Computed values

formula & theory & remark & reaction threshold energy from thermochemistry at 0 K [eV] \\
\hline
gas-phase electron-impact dissociative ionization W(CO)$_{5}$(N$_{2}$) + e⁻ → N$_{2}$⁺ + W(CO)$_{5}$ + 2e⁻ & r²SCAN-D4//ωB97X-D3(BJ) & not checked against measurements & 16.69 \\
the gas-phase ion-pair formation e⁻ + GeH2(OH) → GeH(OH)⁺ + H⁻ + e⁻ & B2GP-PLYP-D3(BJ)//ωB97X-D3(BJ) & not checked against measurements & 10.21 \\
the gas-phase dissociative ionization e⁻ + CoMe(CO) → Co(CO)⁺ + CH3 + 2 e⁻ & r²SCAN-D4//ωB97X-D3(BJ) & not checked against measurements & 9.89 \\
dipolar dissociation (DD) channel e⁻ + OsOF → F⁻ + [OsO]⁺ + e⁻ (gas phase) & PBE0-D3(BJ)//ωB97X-D3(BJ) & not checked against measurements; a ground state's spin is unsure & 10.78 \\